Ag₃RhCl₆ (P3̄1c, #163) was studied in hybrid DFT (HSE06), where its calculated band gap equals 3.03 eV.
Within DFT (r2SCAN), Lu₉Sc₃Ga₂₀O₄₈ (R32, #155) is found to have an average volume per atom of 11.1 Å³ per atom.
Within VASP (PBE), Ag on Pd(100), at 315 K and 2 ML/s is found to have a terrace diffusion barrier of 0.474 eV, a migration barrier over a descending step of 0.469 eV, a log₁₀ of the nucleation density in islands/cm² of 12.76, an uncovered fraction of the seed surface after depositing 1 ML of 19.8 % and an atoms entering the seed layer via the exchange mechanism of 0.0 %.
the CsPt₂P₂ (001) surface (I4/mmm, #139) was studied in DFT (r2SCAN) (remark: perhaps lowered by a distortion), where its surface energy per unit area equals 0.33 J/m^2.
CsCu₅TeSe₂ (Pm, #6) was studied in DFT (r2SCAN), where its average volume per atom equals 20.2 Å³ per atom.
Within r2SCAN+rVV10, BaAuBi (P6̄m2, #187) is found to have a calculated band gap of 0.00 eV.
Ru: the Ru(0001) surface with 1 F and 2 H added, structure c3e114 was studied in our DFT code (PBEsol), where its energy relative to the initial configuration equals -3.80 eV.
Within DFT (r2SCAN), RbSc(HPO₃)₂ (P3̄m1, #164) is found to have a calculated density of 2.58 g cm⁻³, an energy relative to the most stable decomposition products of 16 meV/atom and an atomisation energy per atom of 5.09 eV/atom.